Calculated properties

| Crystal | System | Method | Remark | Result |
|---|---|---|---|---|
| amorphous mixed oxide of indium, gallium and zinc in the atomic proportions 1:3:6 | Zn atom (with a share of the trapped electrons; neighbours O at 1.99, 2.04 and 2.09 Å; nearest metal Ga at 2.36 Å; 4.92 Å from the defect) at interstitial H (charge -1; as a hydroxyl; nearest metals Zn at 2.4 Å, Ga at 2.4 Å, Ga at 2.6 Å, Ga at 2.8 Å and Zn at 3.1 Å) | HSE06 on r2SCAN geometries | such values missed their lab check; a learned potential made the glass; metals trap two of the electrons, and in HSE06 such forms are almost never as stable as charge +1 | quadrupole coupling C_Q of ⁶⁷Zn 31.1 MHz; field-gradient asymmetry η 0.55 |
| wurtzite GaN co-doped with Mg (16.7% of cation sites) and Zr (16.7% of cation sites) | Ga32Mg8Zr8N48 SQS (one configuration), (0001) film strained biaxially by 0%, homogeneous +P to -P or reverse switching through the layered hexagonal structure | PBEsol | the same calculation in r2SCAN+rVV10 missed its lab check; real films switch at far lower fields | intrinsic coercive field from the path's steepest slope (forward) 25.4 MV/cm; intrinsic coercive field from the path's steepest slope (backward) 25.6 MV/cm |